Calculations on Bi2Ca9Te6 in P21/c with r²SCAN+rVV10 yield a formation energy of -1.6 eV/atom.